- strontium silver telluride (SrAg2Te2) [P-3m1, trigonal]: optB88-vdW volume 29.8 Å³/atom
- CdBe3STe3 [R3m, rhombohedral]: MS0 mean electron mass 0.28 m_e
- CsKPdCl4 [Pmmm], -1.5% biaxial strain in the (001) plane: HSE06 theoretical band gap 3.21 eV
- W-Mo-Rh compound WMoRh2 [Pmmm, orthorhombic]: LAK volume 15.1 Å³/atom
- Ga2B2AsSb3 [R3m, rhombohedral]: HSE06 volume 21.7 Å³/atom
- InAl4PAs4 [R3m, rhombohedral], -0.75% uniaxial strain parallel to [0001]: GFN1-xTB (tight binding) energy relative to the unstrained cell 0.331 meV/atom, uniaxial stress, positive in tension -0.645 GPa
- VMo2 [C2/m]: r2SCAN+rVV10 density of states within about 0.2 eV of the Fermi level 0.533 states/eV per atom
- potassium magnesium hafnium telluride (K2MgHfTe4) [I-42m, tetragonal]: PBEsol volume 33.2 Å³/atom
- HgCd3S4 [R3m]: r2SCAN lowest optical phonon at the zone centre (negative if imaginary) 23.45 cm⁻¹
- Ta-Nb compound TaNb [P2_1/m, monoclinic]: HSE06 lowest optical phonon at the zone centre (negative if imaginary) 77.50 cm⁻¹
- Y-Ir-Ag compound Y2Ir2Ag [Immm, orthorhombic]: PBEsol energy of formation -0.60 eV/atom
- CsNaCdSnS4 [I-4, tetragonal]: HSE06 theoretical band gap 2.96 eV